DFT results

| Formula | Space group | Method | Remark | Formation energy per atom [eV per atom] |
|---|---|---|---|---|
| GeSb2S4 | R3m | r2SCAN | doubtful: it includes the strain energy of another functional's geometry | -0.2 |